First-principles data

According to r²SCAN, a (1 0 0)-oriented surface of NiSi64 (P-43m, no. 215) (terminated by 8 Si, with NiSi8 beneath) has a workfunction of 4.62 eV.

At the r²SCAN+rVV10 with HSE06 band edges level, Cu-site Fe in BaYCuTe3 (Cmcm, no. 63) shows a donor level (+1/0) above Ev of 0.58 eV and a donor level (+1/0) below Ec of 0.58 eV.

According to r²SCAN, a (1 0 1)-oriented surface of SmCuP2 (I4/mmm, no. 139) (terminated by a half layer of P, with P and Cu beneath) has an isotropic surface stress f (tensile positive) of 0.4 N/m.

At the r²SCAN level, the (001) surface of Ca2Pt2Al (C2/c) (ending in half a plane of Al over Ca) shows an isotropic surface stress f (tensile positive) of 1.3 N/m.

According to r²SCAN, a (0 1 0)-oriented surface of IrSiSe (P2_1/c, no. 14) (Si-terminated, with Se beneath) has an E_surf of 1.71 J m⁻².

According to r²SCAN+rVV10, the (210) surface of BaIn2As2 (P2/m) (ending in In over 2 In, from the bulk band edges) has a CBM depth below vacuum of 3.06 eV.

According to HSE, a (1 1 0)-oriented surface of grossite CaAl4O7 (O-terminated, with Al, a half layer of O and Al beneath, from the bulk band edges) has a CBM depth below vacuum of 3.49 eV.

At the HSE level, a vacancy on the Ba sublattice in Ba3Sc4O9 (R-3m, no. 166) (site 6c at 0 0 0.42) (remark: further charges may be stable) shows a transition level (+2/0) above Ev of 0.42 eV, a transition level (+2/0) below Ec of 4.53 eV, a transition level (0/−2) above Ev of 0.75 eV and a transition level (0/−2) below Ec of 4.21 eV.